Calculated properties

Within HSE06, Bi substitutional at the Se site of freestanding single-layer 2H-WSe2 (remark: such sites, shapes and spins missed their lab check) is found to have a distance from the Bi atom to its nearest neighbour, W (charge -1) of 2.83 Å and a Bader charge of the Bi atom (charge -1) of 0.06 e.